Calculated properties

- gaseous SiF, name: fluorosilylidyne radical: CCSD(T)//ωB97X-D3(BJ) adiabatic ionisation potential (AIP) 7.36 eV, EA_adiab 0.83 eV
- gaseous BF3(NH3), name: amminetrifluoroboron: ωB97M-V//ωB97X-D3(BJ) (remark: not checked against measurements) IP_ad (cation is a complex of weakly interacting fragments) 10.63 eV
- gaseous SnH2(NEt2), name: (diethylamido)dihydridotin: ωB97M-V//ωB97X-D3(BJ) (remark: not checked against measurements) adiabatic ionisation potential (AIP) 6.48 eV
- gaseous SiH2I, name: iodosilyl radical: CCSD(T)//ωB97X-D3(BJ) adiabatic ionisation potential (AIP) 7.61 eV
- gaseous AlH2, name: aluminium dihydride: CCSD(T)//ωB97X-D3(BJ) adiabatic ionisation potential (AIP) 7.10 eV
- gaseous GeCl2(OtBu), name: (tert-butoxo)dichlorogermanium: B2GP-PLYP-D3(BJ)//ωB97X-D3(BJ) (remark: not checked against measurements; the ion is at best metastable) adiabatic ionisation potential (AIP) 7.63 eV
- gaseous (CH3)2CN: ωB97M-V//ωB97X-D3(BJ) (remark: not checked against measurements) IP_ad (cation rearranges during geometry optimization) 6.21 eV
- gaseous RuF3Cl, name: chlorotrifluororuthenium: r2SCAN-D4//ωB97X-D3(BJ) (remark: not checked against measurements; a ground state's spin is unsure) adiabatic ionisation potential (AIP) 10.64 eV, EA_v 3.62 eV, EA_adiab 4.11 eV
- gaseous AsCl2(NEtMe), name: dichloro(ethylmethylamino)arsine: CCSD(T)//ωB97X-D3(BJ) (remark: not checked against measurements; the ion is at best metastable) adiabatic ionisation potential (AIP) 8.41 eV
- gaseous PCl3, name: phosphorus trichloride: CCSD(T)//ωB97X-D3(BJ) (remark: not checked against measurements) adiabatic ionisation potential (AIP) 9.79 eV, EA_adiab 1.27 eV, vertical detachment energy (VDE) of the anion 3.76 eV
- gaseous Ta(OEt), name: ethoxotantalum: B2GP-PLYP-D3(BJ)//ωB97X-D3(BJ) (remark: not checked against measurements; spin-contaminated; a ground state's spin is unsure) adiabatic ionisation potential (AIP) 6.35 eV
- gaseous Co(CO)2(OH2), name: aquadicarbonylcobalt: ωB97M-V//ωB97X-D3(BJ) (remark: not checked against measurements) adiabatic ionisation potential (AIP) 5.77 eV
- gaseous FCN, name: cyanogen fluoride: r2SCAN-D4//ωB97X-D3(BJ) adiabatic ionisation potential (AIP) 12.95 eV
- gaseous Zr(OH)2, name: dihydroxozirconium: r2SCAN-D4//ωB97X-D3(BJ) (remark: not checked against measurements; a ground state's spin is unsure) adiabatic ionisation potential (AIP) 6.11 eV, EA_v 0.36 eV, EA_adiab 0.41 eV
- gaseous Zn(OiPr), name: isopropoxozinc: r2SCAN-D4//ωB97X-D3(BJ) (remark: not checked against measurements; the ion is at best metastable) adiabatic ionisation potential (AIP) 8.10 eV
- gaseous GeCl3(NMe3), name: trichloro(trimethylamine)germanium: ωB97M-V//ωB97X-D3(BJ) (remark: not checked against measurements) adiabatic ionisation potential (AIP) 5.87 eV